Calculated properties

wurtzite GaN co-doped with Mg (4.17% of cation sites) and Ta (2.08% of cation sites), zero external stress, random alloy modelled by one Ga45Mg2TaN48 SQS by r²SCAN+rVV10 (remark: not checked against measurements) -> electromechanical coupling coefficient k_t² 2.0 %
wurtzite GaN with In on 50% of the cation sites, stress-free, one quasi-random Ga24In24N48 cell by HSE06 hybrid DFT (remark: not checked against measurements) -> electromechanical coupling coefficient k_t² 3.1 %
wurtzite AlN with Sc on 8.33% of the cation sites, (0001) film at 0% biaxial strain, one quasi-random Al44Sc4N48 cell by r2SCAN meta-GGA (remark: the same calculation in r2SCAN+rVV10 missed its lab check) -> electromechanical coupling coefficient k_t² 8.9 %
wurtzite AlN with In on 50% of the cation sites, stress-free, one quasi-random Al24In24N48 cell by HSE06 hybrid DFT (remark: the same calculation in r2SCAN+rVV10 missed its lab check) -> electromechanical coupling coefficient k_t² 5.3 %
Y-doped wurtzite AlN with Y on 16.7% of cation sites, (0001) thin film under -3% biaxial strain, one quasirandom Al40Y8N48 supercell by r2SCAN meta-GGA (remark: the same calculation in r2SCAN+rVV10 missed its lab check) -> electromechanical coupling coefficient k_t² 3.6 %
wurtzite GaN co-doped with Mg (25% of cation sites) and Mo (8.33% of cation sites), zero external stress, random alloy modelled by one Ga32Mg12Mo4N48 SQS by HSE06 hybrid DFT (remark: not checked against measurements) -> electromechanical coupling coefficient k_t² 2.7 %
wurtzite AlN with In on 16.7% of the cation sites, (0001) film at +2% biaxial strain, one quasi-random Al40In8N48 cell by DFT (PBEsol) (remark: the same calculation in r2SCAN+rVV10 missed its lab check) -> electromechanical coupling coefficient k_t² 10.2 %
Lu-doped wurtzite Al0.67Sc0.33N with Lu on 4.17% of cation sites, zero external stress, random alloy modelled by one Al30Sc16Lu2N48 SQS by DFT (PBEsol) (remark: the same calculation in r2SCAN+rVV10 missed its lab check) -> electromechanical coupling coefficient k_t² 26.8 %
wurtzite AlN co-doped with Ca (12.5% of cation sites) and Ge (12.5% of cation sites), zero external stress, random alloy modelled by one Al36Ca6Ge6N48 SQS by DFT-LDA (remark: the same calculation in r2SCAN+rVV10 missed its lab check) -> electromechanical coupling coefficient k_t² 7.4 %
Lu-doped wurtzite Ga0.75Sc0.25N with Lu on 4.17% of cation sites, zero external stress, random alloy modelled by one Ga34Sc12Lu2N48 SQS by DFT-LDA (remark: not checked against measurements) -> electromechanical coupling coefficient k_t² 9.4 %
B-doped wurtzite Ga0.75Sc0.25N with B on 4.17% of cation sites, zero external stress, random alloy modelled by one Ga34Sc12B2N48 SQS by r²SCAN+rVV10 (remark: not checked against measurements) -> electromechanical coupling coefficient k_t² 6.4 %
wurtzite AlN co-doped with Zn (8.33% of cation sites) and Zr (8.33% of cation sites), (0001) thin film under -1% biaxial strain, one quasirandom Al40Zn4Zr4N48 supercell by DFT-LDA (remark: the same calculation in r2SCAN+rVV10 missed its lab check) -> electromechanical coupling coefficient k_t² 7.8 %
Lu-doped wurtzite GaN with Lu on 33.3% of cation sites, zero external stress, random alloy modelled by one Ga32Lu16N48 SQS by DFT-LDA (remark: not checked against measurements) -> electromechanical coupling coefficient k_t² 10.8 %
wurtzite Al0.67Sc0.33N with Ca on 2.08% of the cation sites and Hf on 2.08% of the cation sites, stress-free, one quasi-random Al30Sc16HfCaN48 cell by r2SCAN meta-GGA (remark: the same calculation in r2SCAN+rVV10 missed its lab check) -> electromechanical coupling coefficient k_t² 20.4 %
wurtzite AlN co-doped with Zn (8.33% of cation sites) and Hf (8.33% of cation sites), zero external stress, random alloy modelled by one Al40Zn4Hf4N48 SQS by DFT-LDA (remark: the same calculation in r2SCAN+rVV10 missed its lab check) -> electromechanical coupling coefficient k_t² 10.3 %
AlN (wurtzite), (0001)-oriented film, +3% biaxial strain by r2SCAN meta-GGA (remark: the same calculation in r2SCAN+rVV10 missed its lab check) -> electromechanical coupling coefficient k_t² 14.6 %